Formula & Space group & experiment & Theory & Result \\
\hline
Y$_{4}$Ni$_{3}$ZrO$_{14}$ & No. 53 & - & r²SCAN+U & shear modulus 109 GPa; tensile modulus 275 GPa \\
akimotoite (magnesium metasilicate) & No. 148 & MgSiO3 (enstatite, Pbca): thermal conductivity = 4.34 W/(m K) (293 K) & r2SCAN & BTE-calculated LTC along the a axis at 300 K using r2SCAN 28.12 W m⁻¹ K⁻¹; κ$_{L}$ along b at 300 K (r2SCAN, phonon BTE) 28.12 W m⁻¹ K⁻¹; c-axis lattice thermal conductivity at 300 K from the Boltzmann transport equation with r2SCAN 20.16 W m⁻¹ K⁻¹; phonon mean-free-path at a normalised accumulated thermal conductivity of 0.5 at 300 K (Peierls–Boltzmann equation, r²SCAN) 51.6 nm; average lattice thermal conductivity κ$_{L}$ at 300 K without isotope scattering (Boltzmann transport equation, r2SCAN) 25.99 W m⁻¹ K⁻¹; fractional four-phonon contribution to the inverse lifetime of heat-carrying phonons at 300 K from Boltzmann transport theory at the r2SCAN level 2.6 % \\
HfSnO$_{4}$ & No. 18 & - & r2SCAN & BTE-calculated LTC along the a axis at 300 K using r2SCAN 15.28 W m⁻¹ K⁻¹; κ$_{L}$ along b at 300 K (r2SCAN, phonon BTE) 14.65 W m⁻¹ K⁻¹; c-axis lattice thermal conductivity at 300 K from the Boltzmann transport equation with r2SCAN 9.11 W m⁻¹ K⁻¹; phonon mean-free-path at a normalised accumulated thermal conductivity of 0.5 at 300 K (Peierls–Boltzmann equation, r²SCAN) 64.1 nm; average lattice thermal conductivity κ$_{L}$ at 300 K without isotope scattering (Boltzmann transport equation, r2SCAN) 13.16 W m⁻¹ K⁻¹; fractional four-phonon contribution to the inverse lifetime of heat-carrying phonons at 300 K from Boltzmann transport theory at the r2SCAN level 2.7 % \\
SrZn$_{2}$P$_{2}$ & No. 164 & - & r2SCAN & formation energy per atom -0.84 eV per atom \\